freestanding anatase-phase (I41/amd) TiO$_{2}$ nanosheet with (101) faces and 6 cation layers, 2×1 cell, bare, 1 Ca on Ti sites and 1 O vacancy per 39 Å² cell, dopants in the outermost cation layer
functional: LDA on r²SCAN+rVV10 geometries
remark: the same calculation in r2SCAN+rVV10 missed its lab check
Ca dopant segregation energy referenced to the mid-film position, negative for favorable segregation: -1.140 eV per Ca